Simulation summary

monoclinic CdCu$_{2}$GeS$_{3}$Se (space group No. 8) by HSE06 => calculated widest gap near the Fermi level 1.449 eV, calculated gap between filled and empty levels 1.449 eV
MgIr2Sn2 (space group P2/c), Al substituting for Sn (4-fold site), 1 in 12 by rMS-RPBEl => density of states within about 0.4 eV of the Fermi level 0.380 states/eV per atom
monoclinic ordered In$_{0.875}$Ga$_{0.125}$As$_{0.125}$Sb$_{0.875}$ (space group No. 8), S-for-Sb substitution (site 1 of 7), substitution level 1/21 by HSE06 => calculated gap between filled and empty levels 0.000 eV
Sc4RhGa3 (space group P4/mmm), (110) surface, 4.7 Å film by HSEsol => density of states within about 0.2 eV of the Fermi level 0.750 states/eV per atom
tetragonal Ga$_{7}$PdY$_{2}$ (space group No. 99), neutral vacancy on the Ga sublattice (site 5 of 5), 30-atom supercell by r2SCAN => density of states within about 0.4 eV of the Fermi level 0.281 states/eV per atom
tetragonal CuW$_{4}$Ta$_{5}$ (space group No. 123), (101)-oriented surface, 12.6 Å slab by r2SCAN => mean distance to the nearest neighbour 2.695 Å, distance between the film's outermost nuclei 11.60 Å, shortest distance between two atoms 2.575 Å
cubic InRh$_{2}$Mg (space group No. 225) by LDA => density of states within about 0.2 eV of the Fermi level 0.347 states/eV per atom, mean Fermi velocity 6.676 10⁵ m/s
cubic WK$_{3}$S$_{4}$ (space group No. 217), (001)-oriented surface, 15.2 Å slab by r2SCAN => density of states within about 0.2 eV of the Fermi level 0.743 states/eV per atom
Sr2Ir2CuSi3 (space group Amm2), (010) surface, 4.2 Å film by HSE06 (remark: doubtful) => work function 3.1 eV
monoclinic Pb$_{2}$MgI$_{6}$ (space group No. 12) by HSE06+D3 => volume 42 Å³ per atom
cubic TaHfK$_{2}$O$_{6}$ (space group No. 225), La-for-K substitution, substitution level 1/8 by LDA (remark: doubtful: it includes the strain energy of another functional's geometry) => substitution energy -8.1 eV
monoclinic RuSbS (space group No. 4) by PET-OMAD-S (machine-learned potential) => volume 18 Å³ per atom
orthorhombic TiCl$_{2}$ (titanium dichloride) (space group No. 42), isolated sheet, 1-layer slab by HSE06+D3 => mean distance to the nearest neighbour 2.439 Å, height between the outermost atoms 3.153 Å, lattice constant a 3.223 Å
monoclinic Sn$_{3}$GaPt$_{2}$Ca$_{2}$ (space group No. 8), (010)-oriented surface, 10.9 Å slab by HSE06 => calculated band gap 0.0 eV
fluorite-type In$_{2}$Au, (311)-oriented surface, 7.9 Å slab by r2SCAN => density of states within about 0.2 eV of the Fermi level 0.439 states/eV per atom
triclinic ordered LiGaSTe$_{0.75}$Se$_{0.25}$ (space group No. 1) by B3LYP+SOC (remark: doubtful: it includes the strain energy of another functional's geometry) => energy of mixing from LiGaSTe and LiGaSSe in the Cc structure 5.415 meV/atom